r2SCAN predicts that PbO2 (space group I41/amd, no. 141) has a ΔE_f of -0.89 eV/atom. When PbO2 (rutile, P42/mnm) is measured, the formation enthalpy is -277 kJ/mol (298 K).
r2SCAN gives SrRuFeO6 (space group P-31c, no. 163) a ΔE_f of -1.68 eV/atom.